When the reaction HfCp2Cl2 → Hf(C5H5)Cl2* + C5H5* (HfCp2Cl2 = dichlorobis(cyclopentadienyl)hafnium) on clean TiN(100) surface (simulation cell cross-section 1.16 nm²) is calculated with rev-vdW-DF2//r²SCAN+rVV10 (remark: not checked against measurements), the reaction energy from the separated reactants to the adsorbed products, with the surface annealed is -1.90 eV.
When an O atom (neighbours Ga at 1.93 Å (which has 3 O), In at 2.18 Å (6 O), In at 2.18 Å (5 O), In at 2.23 Å (4 O); 2.77 Å from the defect) at an O vacancy holding one H (charge 0; as H on metal; the missing O was bonded to 2 In and 1 Ga; nearest metals Ga at 2.1 Å, Ga at 2.3 Å, In at 2.5 Å, In at 2.7 Å and In at 3.4 Å) in glassy InGaZnO4 is calculated with HSE06 on r²SCAN geometries (remark: not checked against measurements; a learned potential made the glass; it may ionize in a larger cell; this form is never the stable one in HSE06), the ¹⁷O a_iso is -92.0 MHz, the oxygen-17 principal hyperfine parameter A of smallest magnitude is -85.0 MHz, the principal ¹⁷O HFCC (middle in magnitude) is -85.0 MHz and the ¹⁷O hyperfine tensor eigenvalue of greatest magnitude is -106 MHz.
We ran DFT (r2SCAN) on a Ga atom (bonded to 4 O and 1 H; to 5 O without the defect; 2.16 Å from the defect) at interstitial H (charge -1; as H on metal; nearest metals In at 1.8 Å, Ga at 2.2 Å, Zn at 2.3 Å, In at 3.1 Å and In at 3.3 Å) in amorphous multicomponent oxide with In, Ga and Zn cations in a mole ratio of 3:1:2 (remark: not checked against measurements; a learned potential made the glass; usually not the lowest form at this charge; without the cell's charged background, about 0.2 eV higher per unit of positive charge; with the core hole its sign may differ) and found that its initial-state Ga 1s core-level binding energy shift relative to the Ga average in the defect-free film is 0.38 eV and its ΔE_B(Ga 1s, initial state) with respect to the same site in the defect-free cell is -0.02 eV.
We ran one-shot HSE06 on r²SCAN+rVV10 orbitals and geometries on a freestanding (100)-oriented ZrO2 thin film 6 cation layers thick, cut from the ferroelectric orthorhombic Pca2_1 phase (polar axis c, 1×2 cell, bare, doped with 1 Si for Zr per 51 Å² cell, dopants in the outermost cation layer) (remark: not checked against measurements) and found that its reaction energy for Si doping from alpha-cristobalite, expelling monoclinic-phase ZrO2 is -0.036 eV per Si.
We ran hybrid DFT (HSE06) on interstitial Mo in diamond cubic Si (space group Fd-3m) (charge +1, spin 1/2, about C3v symmetry, nucleus: Si with 4 Si at 2.36 to 2.37 Å, 5.93 Å from the atom with the most spin, mean of 3 alike) (remark: sensitive to the k-mesh) and found that its integrated spin magnetization in the atom's Voronoi volume is 0.007 electrons, its PAW-sphere s spin population of the atom is 0.001 electrons and its net p-electron spin within the atom's projector augmented-wave sphere is 0.003 electrons.
When the gas-phase reaction SF5 → SF4 + F is calculated with a collision-limit estimate on ωB97M(2)//PBE0-D3(BJ) (remark: not checked against measurements), the log10 of an upper bound on the high-pressure rate constant in s⁻¹ at 200 °C is 0.5, the log10 of an upper bound on the high-pressure rate constant in s⁻¹ at 300 °C is 3.4 and the log10 of an upper bound on the high-pressure rate constant in s⁻¹ at 400 °C is 5.5.
When the gas-phase reaction GaH2(NHtBu) → GaH2 + NHtBu is calculated with ωB97M-V//PBE0-D3(BJ) (remark: not checked against measurements), the BDE at 298 K is 363.0 kJ mol⁻¹, the reaction free energy at 298 K and 1 bar is 310 kJ mol⁻¹, the reaction free energy at 500 K and 1 bar is 274 kJ mol⁻¹ and the reaction free energy at 700 K and 1 bar is 237 kJ mol⁻¹.
When a titanium-for-magnesium substitution (Ti_Mg) in rock-salt MgO (μ_i = μ_i(pure element) for every species) is calculated with r²SCAN with HSE06 band edges (remark: not checked against measurements), the defect formation energy at mid-gap is -0.08 eV and the most stable charge state with the Fermi level at midgap is 2 e.